First-principles data

[an independent-particle absorption spectrum (r2SCAN, shifted to HSE06's gap)] zirconium pyrophosphate [Pnnm, orthorhombic], gap: HSE06, wavelength: 589, thickness: 500: theoretical optical absorption edge minus bandgap = 0.45 eV, n at 589 nm = 1.61, birefringence (λ = 589 nm) = 0.023
[an independent-particle absorption spectrum (r2SCAN+rVV10, shifted to HSE06's gap)] HgZn2Te3 [Cc], gap: HSE06, wavelength: 589, thickness: 500: theoretical optical absorption edge minus bandgap = 0.05 eV, n at 589 nm = 3.36, birefringence (λ = 589 nm) = 0.068
[an independent-particle absorption spectrum (r2SCAN, shifted to HSE06's gap)] hafnium tungstate [C2/c, monoclinic], gap: HSE06, wavelength: 589, thickness: 500: theoretical optical absorption edge minus bandgap = 0.18 eV, n at 589 nm = 2.12, birefringence (λ = 589 nm) = 0.142
[an independent-particle absorption spectrum (r2SCAN, shifted to HSE06's gap)] PtGeS [Pca21], gap: HSE06, wavelength: 589, thickness: 500: theoretical optical absorption edge minus bandgap = 0.59 eV, n at 589 nm = 5.04, birefringence (λ = 589 nm) = 0.192